{"compound": "InAlP2", "space_group": "P-4m2", "system": "interstitial Mo", "method": "DD-RSH-CAM", "distance from the Mo atom to its nearest neighbour, P (charge +3) [Å]": 2.64, "distance from the Mo atom to its nearest neighbour, Al (charge +2) [Å]": 2.60, "distance from the Mo atom to its nearest neighbour, Al (charge +1) [Å]": 2.55, "distance from the Mo atom to its nearest neighbour, Al (charge 0) [Å]": 2.54}